Calculated properties

compound; space group; case; functional; remark; result
Ag6Sr2Ba (10-10); P6/mmm, no. 191; film 21.4 angstroms in thickness; r2SCAN; -; "average nearest-neighbor distance ⟨dNN⟩ 2.972 Å; vertical distance between the film's topmost and bottommost nuclei 19.23 Å; minimum nearest-neighbour distance 2.728 Å"
AlHf2 (100); I4/mcm, no. 140; film 10.1 angstroms in thickness; PBEsol; -; N(E) within ~0.2 eV of EF 0.846 states/eV per atom
GaRh2Mn (110); Fm-3m, no. 225; film 10.6 angstroms in thickness; r2SCAN+rVV10; -; net magnetic moment μ 1.16 μ_B/atom
Cu2Au3; R-3m, no. 166; -; optB88-vdW; -; N(E) within ~0.4 eV of EF 0.305 states/eV per atom
Pd2LiAu4; Immm, no. 71; -; PET-MAD-S 1.6 (machine-learned potential); -; mean atomic volume 16.3 Å³ per atom
Ni3Ge2 (0001); R-3m, no. 166; film 18.3 angstroms in thickness; HISS; -; calculated VBM–CBM gap 0.00 eV
Zr2Nb2CN3; R3m; (11-20) surface, 4.8 Å film; PBEsol; -; vacuum work function 3.45 eV
BiNiTe; Pmn21, no. 31; -; optB86b-vdW; -; N(E) within ~0.4 eV of EF 0.538 states/eV per atom
BaLuAgS3; Cmcm; -; PBEsol; -; "theoretical density 6.251 g/cm3; average nearest-neighbor distance ⟨dNN⟩ 2.612 Å; a 4.031 Å; cell length b 13.51 Å; lattice parameter c 10.07 Å; average bond length from Ag to its 4 closest atoms 2.477 Å"
In3Ag2Au3; P63/mcm, no. 193; -; PBEsol; -; mean atomic volume 19.8 Å³ per atom
Al3PtRu2 (101); P4/mmm, no. 123; film 5.7 angstroms in thickness; HSE06; doubtful; N(E) within ~0.2 eV of EF 0.335 states/eV per atom
Al2InZr (100); I-4m2, no. 119; film 4.0 angstroms in thickness; PBEsol; doubtful; N(E) within ~0.2 eV of EF 0.761 states/eV per atom
CaAgTaS4; Cmcm; La substituting for Ca, 1 in 4; HSE06; doubtful: it includes the strain energy of another functional's geometry; substitution energy 0.39 eV
HfCu2Si2; I4/mmm; Pb substituting for Si, 1 in 10; r2SCAN-L; doubtful: it includes the strain energy of another functional's geometry; substitution energy 2.68 eV
GaTi2C MAX phase; P63/mmc, no. 194; P dopant on a C site (P_C), 1-in-8 replacement; PBEsol; -; N(E) within ~0.4 eV of EF 0.413 states/eV per atom
Co4MnGe6 (001); I-42m, no. 121; film 12.8 angstroms in thickness; PBEsol; -; "N(E) within ~0.2 eV of EF 0.485 states/eV per atom; electron spin polarization in an energy window around EF -9.52 %; highest spin magnetic moment among all atomic sites 4.118 Bohr magnetons"
Sn2Ge5C; Pm, no. 6; neutral Sn vacancy (V_Sn) (next to 3 Ge and 1 Sn), 32-atom simulation cell; PBEsol; -; N(E) within ~0.4 eV of EF 0.266 states/eV per atom
Zr8NO2; P-3m1; (10-10) surface, 17.5 Å film; HSE03; -; calculated VBM–CBM gap 0.00 eV
CaBa5 (010); Amm2, no. 38; film 6.4 angstroms in thickness; LDA; doubtful: the cells may differ in a second way, such as a distortion that only some of them made, so their differences needn't come from the stated change; N(E) within ~0.2 eV of EF 0.891 states/eV per atom
Hg4Zn2Se3Te3; Cm; -; r2SCAN; -; "a 7.599 Å; cell length b 4.399 Å; lattice parameter c 21.65 Å; theoretical density 7.126 g/cm3; average nearest-neighbor distance ⟨dNN⟩ 2.625 Å; average bond length from Te to its 4 closest atoms 2.768 Å"
NiZr3Si3; C2/m, no. 12; -; HSE06; -; heat of formation -1.02 eV atom⁻¹
ordered Mg2.5Zn0.5N2; Pmmn, no. 59; -; HSE06; -; "calculated width of the largest electronic gap close to EF 2.059 eV; calculated E_gap (HOMO-LUMO) 2.059 eV"
GaHgZnNaO4; I-4, no. 82; -; PBEsol; -; heat of formation -1.39 eV atom⁻¹
Nb2TiSnS8; Cm, no. 8; sheet, 1-layer; HSE12; -; N(E) within ~0.2 eV of EF 0.213 states/eV per atom
Mg2YAs2; -; (11-20) film, about 11 Å thick (on the ordered crystal's own axes), with In for the outermost Mg; PBEsol; -; vacuum work function 3.76 eV
Ni9Zr2Y; P4/mmm, no. 123; neutral Y vacancy (V_Y), 48-atom simulation cell; PBEsol; doubtful; N(E) within ~0.4 eV of EF 0.840 states/eV per atom
2H-AlCuO2; -; Pt dopant on a Cu site (Pt_Cu), 1-in-8 replacement; r2SCAN+rVV10; -; "calculated width of the largest electronic gap close to EF 1.266 eV; calculated E_gap (HOMO-LUMO) 0.000 eV"
YNa2KCl6; R-3, no. 148; -; PBEsol; -; "Hill shear modulus 8.26 GPa; Young's modulus (Voigt–Reuss–Hill average) 21.71 GPa; second-order elastic constant C11 27.69 GPa; second-order elastic constant C12 13.06 GPa; second-order elastic constant C13 15.62 GPa; second-order elastic constant C33 32.77 GPa"
TaNb2Mo2Si10; Fmmm; (010) surface, 8.0 Å film; optB88-vdW; -; N(E) within ~0.2 eV of EF 0.426 states/eV per atom
Rh2Ge (100); Pnma, no. 62; film 5.4 angstroms in thickness; r2SCAN; -; "average nearest-neighbor distance ⟨dNN⟩ 2.449 Å; vertical distance between the film's topmost and bottommost nuclei 4.119 Å; minimum nearest-neighbour distance 2.427 Å"
ordered PbSe0.75Te0.25 (100); Imm2, no. 44; film 12.4 angstroms in thickness; HSE06; -; calculated VBM–CBM gap 1.09 eV
In5N2AsSb2; Cm; (010) surface, 8.0 Å film; r2SCAN; -; calculated minimum direct energy gap 0.705 eV